Computed values

## c-CCHCH2CH(O)CHCH/Ru(10-15)
rev-vdW-DF2 results
remark: this method missed its lab check
formation energy relative to H2O(g), CH4(g) and H2(g): 4.96 eV

## Mo(N(CH3)2)3 adsorbed on Mo(111)
rev-vdW-DF2 results
remark: this method missed its lab check
E_f (vs. Mo(s), CH4(g), NH3(g), H2(g)): 1.99 eV

## amorphous InGaZnO4 (quenching rate = 3 K/ps) with one O atom replaced by N, O site originally coordinated by two Ga (1.84, 1.86 Å) and one In (2.20 Å), Fermi level at the CBM, referenced to ½N2 and ½O2
r2SCAN results
remark: a learned potential made the glass; not checked against measurements, and a related check on crystals missed; a single hole may be bound too weakly; one site in one model
defect formation energy, q = 0: 4.59 eV